DFT results

| Crystal | Space group | Case | Method | Remark | Result |
|---|---|---|---|---|---|
| MAX-phase CGaMo<sub>2</sub> | - | Mg<sub>Ga</sub>, 1-in-8 replacement | HSE03 | - | mean density of states in a window of roughly ±0.4 eV centred on E<sub>F</sub> 0.454 states/eV per atom |
| W5Mo7 | C2/m | Mn substituting for W (next to 6 Mo and 2 W), 1 in 15 | HISS | - | mean density of states in a window of roughly ±0.4 eV centred on E<sub>F</sub> 0.360 states/eV per atom; spin polarisation of the electronic states near the Fermi level 1.97 %; largest local spin magnetic moment μ<sub>spin</sub> 4.100 μB |
| Zr3TiCo2Ge2 | Pm | - | r2SCAN | - | mean density of states in a window of roughly ±0.4 eV centred on E<sub>F</sub> 0.772 states/eV per atom |
| Hf5NbN6 | P-6m2 | neutral H interstitial, 48-atom cell | HSE06 | - | mean density of states in a window of roughly ±0.4 eV centred on E<sub>F</sub> 0.183 states/eV per atom |
| CuGa<sub>6</sub>Sr | P4/mmm | - | r2SCAN | - | mean density of states in a window of roughly ±0.4 eV centred on E<sub>F</sub> 0.227 states/eV per atom |
| A15 GeNb<sub>3</sub> | - | - | LDA | doubtful: the average over energy may be far from the value at the Fermi level itself, and can even change the other way | mean density of states in a window of roughly ±0.4 eV centred on E<sub>F</sub> 1.095 states/eV per atom |
| Ga<sub>4</sub>NiRuY<sub>2</sub> | Amm2 | La<sub>Y</sub> (next to 10 Ga and 3 Ni), 1-in-8 replacement | r2SCAN | - | mean density of states in a window of roughly ±0.4 eV centred on E<sub>F</sub> 0.572 states/eV per atom |
| ordered EuRhAl<sub>4</sub>Si<sub>1.5</sub>Ge<sub>0.5</sub> | I4mm | - | PBEsol | - | mean density of states in a window of roughly ±0.4 eV centred on E<sub>F</sub> 0.608 states/eV per atom; spin polarisation of the electronic states near the Fermi level 61.55 %; largest local spin magnetic moment μ<sub>spin</sub> 6.504 μB; mixing enthalpy with respect to P4/mmm EuRhAl<sub>4</sub>Si<sub>2</sub> and P4/mmm EuRhAl<sub>4</sub>Ge<sub>2</sub> 0.513 meV/atom |